compound	symmetry	system	functional	calculated energy band gap [eV]
NbSn2SSe5	P3m1	6 GPa	OFR2	0.00
K4NaLiB2P4	Cm	-	LDA	1.67